DFT results

rutile tin dioxide, Zn–Ta complex (Zn_Sn–Ta_Sn), charge 0, spin 1/2, about Cs symmetry, nucleus: Sn with 6 O at 2.05 to 2.08 Å, 4.8 Å from the atom with the most spin, mean of 2 alike by DD-PBE0 on HSE06 geometries (remark: the isotropic part lacks core polarization) → isotropic ¹¹⁹Sn hyperfine coupling constant A_iso 12.2 MHz, A_dip(¹¹⁹Sn) (A∥ = A_iso + 2A_dip) -0.82 MHz